Calculated properties

PBEsol on HSE06 geometries predicts that yttrium incorporated on the hafnium sublattice neighboring titanium incorporated on the hafnium sublattice in monoclinic hafnium(IV) oxide (charge 0, spin 1/2, about C1 symmetry, nucleus: Hf with 7 O at 2.01 to 2.28 Å, 2.16 Å from the atom with the most spin) (remark: a lower, rearranged state exists; the isotropic part lacks core polarization) has a ¹⁷⁷Hf Fermi contact hyperfine interaction of -12.1 MHz and a dipolar ¹⁷⁷Hf hyperfine coupling constant T (A∥ = a_iso + 2T) of 0.80 MHz.